Calculated properties

Task: estimate the PET-OMat-S (machine-learned potential) result for NiIn2 (space group Fddd).
Answer: average volume per atom 18.8 A^3/atom

Q: What does DFT-r2SCAN give for TaPdF6 (space group C2/m)?
A: The electronic DOS in a window of about ±0.2 eV centered on the Fermi energy is 0.584 states/eV per atom.

Q: What does BEEF-vdW give for Pt9TiSc2 (space group P4/mmm)?
A: The electronic DOS in a window of about ±0.4 eV centered on the Fermi energy is 0.525 states/eV per atom.

Task: estimate the DFT-PBEsol result for MoMnSc2O6 (space group R3) (remark: doubtful).
Answer: average volume per atom 11.3 A^3/atom

Q: What does DFT-r2SCAN give for the (101) surface of Ti3FeIr2 (space group P4/mmm) (11.2 Å film)?
A: The mean nearest-neighbour distance is 2.524 Å, the slab thickness between the outermost nuclei is 10.33 Å and the separation of the closest pair of atoms is 2.351 Å.

Task: estimate the SOGGA result for a neutral tellurium-site vacancy in V3Te2 (space group I4/mmm) (25-atom cell).
Answer: electronic DOS in a window of about ±0.4 eV centered on the Fermi energy 0.782 states/eV per atom

Q: What does DFT-r2SCAN give for a neutral nitrogen-site vacancy (site 5 of 6) in ordered Sc0.75Al0.25N (space group P2/m) (32-atom cell, from the pure elements)?
A: The energy of formation is 4.57 eV.

Task: estimate the HISS result for indium substituting for zirconium (6-fold site) in hexagonal zirconium monoxide (1 in 18) (remark: doubtful: the cell isn't fully relaxed).
Answer: electronic DOS in a window of about ±0.4 eV centered on the Fermi energy 0.162 states/eV per atom

Task: estimate the MACE-MPA-0 (machine-learned potential) result for CuNi4 (space group I4/mmm).
Answer: average volume per atom 11.1 A^3/atom

Task: estimate the DFT (LDA) result for Cu4MnSc5 (space group P4/mmm).
Answer: magnetization M 0.12 Bohr magnetons per atom

Task: estimate the DFT-PBEsol result for tin substituting for zirconium (site 2 of 4) in NbZr4C2N3 (space group R3m) (25% Sn).
Answer: electronic DOS in a window of about ±0.4 eV centered on the Fermi energy 0.229 states/eV per atom

Task: estimate the DFT-HSE06 result for the (10-10) surface plane of Sn2Al3RuY3 (space group P-62m) (6.2 Å film).
Answer: calculated Eg 0.00 eV

Q: What does MACE-MPA-0 (machine-learned potential) give for a neutral strontium-site vacancy in ZrSrGeO5 (space group C2/c) (32-atom cell, from the pure elements)?
A: The energy of formation is 8.68 eV.

Task: estimate the HSE06+D3(BJ) result for TaHf2Se6 (space group C2/m) (remark: doubtful: it includes the strain energy of another functional's geometry).
Answer: heat of formation -1.26 eV/atom

Q: What does DFT-r2SCAN give for a neutral rhodium-site vacancy (site 3 of 3) in Rh5Sr2Ge4 (space group Fmmm) (33-atom cell, from the pure elements)?
A: The energy of formation is 1.69 eV.

Q: What does PET-OMAD-S (machine-learned potential) give for the (11-20) surface plane of Ti2MgC (space group R3m) (6.1 Å film)?
A: The specific surface energy is 2.15 J/m^2.